First-principles data

With DFT (PBE), we obtain for the (0 1 0) surface plane of orthorhombic NbTaLi₂O₆ [#38] (6.6 Å film) a mean nearest-neighbour distance of 1.878 Å, a vertical distance between the film's topmost and bottommost nuclei of 6.130 Å and a min. internuclear distance of 1.826 Å. With DFT (PBE), we obtain for the (1 1 0) surface plane of Heusler FeCo₂Si (7.9 Å film) a mean nearest-neighbour distance of 2.385 Å, a vertical distance between the film's topmost and bottommost nuclei of 6.041 Å and a min. internuclear distance of 2.338 Å. Calculations on the (112̄0) surface plane of trigonal PtSeTe [#156] (5.9 Å film) with DFT (PBEsol) yield a mean nearest-neighbour distance of 2.510 Å, a vertical distance between the film's topmost and bottommost nuclei of 3.731 Å and a min. internuclear distance of 2.427 Å. Calculations on a two-dimensional crystal of rhombohedral Pt₂STe [#160] (2 layers) with PBE+D3(BJ) yield a mean nearest-neighbour distance of 2.467 Å, a separation of the outermost nuclei along the surface normal of 10.38 Å and an average layer spacing d_avg of 6.433 Å. Calculations on the (0 0 1) surface plane of cubic GaScN₂ [#227] (4.4 Å film) with DFT (PBEsol) yield a mean nearest-neighbour distance of 2.110 Å, a vertical distance between the film's topmost and bottommost nuclei of 2.264 Å and a min. internuclear distance of 2.080 Å. With DFT (PBEsol), we obtain for the (100) surface of ZrGeO4 [I-4m2] (7.6 Å film) a mean nearest-neighbour distance of 1.876 Å, a vertical distance between the film's topmost and bottommost nuclei of 6.190 Å and a min. internuclear distance of 1.770 Å. With DFT (PBE), we obtain for the (0 1 0) surface plane of α-SnS (8.1 Å film) a mean nearest-neighbour distance of 2.561 Å, a vertical distance between the film's topmost and bottommost nuclei of 5.931 Å and a min. internuclear distance of 2.520 Å. Calculations on the (010) surface of TiVO4 [Cmmm] (13.1 Å film) with DFT (PBE) yield a mean nearest-neighbour distance of 1.872 Å, a vertical distance between the film's topmost and bottommost nuclei of 12.47 Å and a min. internuclear distance of 1.783 Å. With r2SCAN+D3(BJ), we obtain for a two-dimensional crystal of rhombohedral Sb₂S₃ [#166] (1 layer) a mean nearest-neighbour distance of 2.701 Å, a separation of the outermost nuclei along the surface normal of 6.490 Å and an a-axis length of 3.873 Å. Calculations on the (11-20) surface of K2PdC2 [P-3m1] (7.8 Å film) with DFT (PBE) yield a mean nearest-neighbour distance of 2.046 Å, a vertical distance between the film's topmost and bottommost nuclei of 5.134 Å and a min. internuclear distance of 1.272 Å. With DFT (PBE), we obtain for the (100) surface of In3Al2As2Sb3 [Imm2] (4.4 Å film) a mean nearest-neighbour distance of 2.631 Å, a vertical distance between the film's topmost and bottommost nuclei of 3.277 Å and a min. internuclear distance of 2.415 Å. Calculations on the (101̄0) surface plane of hcp Ag [#194] (9.9 Å film) with DFT (PBEsol) yield a mean nearest-neighbour distance of 2.817 Å, a vertical distance between the film's topmost and bottommost nuclei of 8.070 Å and a min. internuclear distance of 2.794 Å. With DFT (PBEsol), we obtain for the (0 1 0) surface plane of monoclinic PdPtTe₄ [#12] (8.1 Å film) a mean nearest-neighbour distance of 2.618 Å, a vertical distance between the film's topmost and bottommost nuclei of 6.133 Å and a min. internuclear distance of 2.574 Å. With DFT (PBE), we obtain for the (1 1 0) surface plane of B2 ZnAu (13.5 Å film) a mean nearest-neighbour distance of 2.748 Å, a vertical distance between the film's topmost and bottommost nuclei of 11.45 Å and a min. internuclear distance of 2.723 Å. Calculations on the (001) surface of Cu3Al [Pmmn] (9.1 Å film) with DFT (PBE) yield a mean nearest-neighbour distance of 2.553 Å, a vertical distance between the film's topmost and bottommost nuclei of 7.354 Å and a min. internuclear distance of 2.539 Å. Calculations on the (0 0 1) surface plane of monoclinic BiS₂ [#12] (4.4 Å film) with DFT (PBEsol) yield a mean nearest-neighbour distance of 2.390 Å, a vertical distance between the film's topmost and bottommost nuclei of 3.060 Å and a min. internuclear distance of 2.098 Å.